Calculated properties

When the reaction Mg(Me2amd)* + Cl* + H(Me2amd)(g) → Mg(Me2amd)2* + HCl(g) (Me2amd = N,N'-dimethylacetamidinate) at a top Mg atom (originally bonded to 5 Cl) on MgCl2(10-14) surface (surface unit cell of 1.56 nm²) is calculated with RPBE//r²SCAN+rVV10 (remark: not checked against measurements), the ligand uptake energy (negative = exothermic) is 1.21 eV.
We ran HSE06-D3(BJ)//r²SCAN+rVV10 on a neutral Pb atom on Si's site in H-covered Si(001)-2×1, strained by −3.0% in its plane (2.22 nm² cell) (remark: its k-points omit Γ, so the gap may be too wide) and found that its calculated gap of the thin slab with its surface states (with Pb in the sixth atomic layer) is 1.49 eV, its highest occupied level of the slab (with Pb in the sixth atomic layer, relative to vacuum) is -5.06 eV, its lowest unoccupied level of the slab (with Pb in the sixth atomic layer, relative to vacuum) is -3.57 eV, its calculated gap of the thin slab with its surface states (with Pb in the ninth atomic layer) is 1.48 eV, its highest occupied level of the slab (with Pb in the ninth atomic layer, relative to vacuum) is -5.04 eV and its lowest unoccupied level of the slab (with Pb in the ninth atomic layer, relative to vacuum) is -3.56 eV.